Computed values

Cu3Al2InSe6 (space group C2); r2SCAN+D3(BJ); bulk modulus 31 GPa
MnCo3Ga2 (space group Cmmm); GGA-PBEsol; computed band gap 0.00 eV
BaZrN2, (100) film, about 10 Å thick, with Ca for the outermost Ba; GGA-PBEsol; computed smallest direct gap 1.357 eV
UFe2P2 (space group I4/mmm); PBEsol+SOC; magnetic moment 0.02 μB per atom
Y5Ir2Pb (space group Fmmm); r²SCAN; density of states within about 0.4 eV of the Fermi level 0.884 states/eV per atom
AgAuInAlTe4 (space group C2); SCAN+rVV10; computed band gap 0.00 eV
TiNbAu (space group P4/nmm), neutral Au antisite on the Nb site, 24-site supercell; r2SCAN+SOC; density of states within about 0.4 eV of the Fermi level 0.760 states/eV per atom
BaCaZnSb2 (space group Cmc21), Sb-site Ge (8-fold site), 1 of 12 replaced; HSE (remark: doubtful: the run may have ended in a false, metastable or unconverged electronic or spin state); computed gap between filled and empty levels 0.000 eV
Cd2ZnWO6 (space group P21/c), Hg substituting for Zn, 1 in 4; GW (G0W0 from PBEsol); computed widest gap near the Fermi level 2.625 eV; computed gap between filled and empty levels 2.625 eV
TiCuSn4 (space group P4/mcc), Ti-site Nb, 1 of 4 replaced; HSE (remark: doubtful: it includes the strain energy of another functional's geometry); substitution energy 0.02 eV
Mg2PdBi (space group P4/mmm); GGA-PBEsol; density of states within about 0.2 eV of the Fermi level 0.395 states/eV per atom
MgZn2O3 (10-10) surface (space group P-3m1), slab thickness = 5.2 Å; GGA-PBEsol; electron affinity 4.73 eV